Computed values

monoclinic MgPSeS2 (No. 12), Mg-site vacancy (VMg) by r²SCAN+rVV10 with HSE06 band edges (remark: further charges may be stable) → unpaired electron count at charge +2 0.00, unpaired electron count at charge +1 1, unpaired electron count at charge 0 0.00, unpaired electron count at charge -1 1, unpaired electron count at charge -2 0.00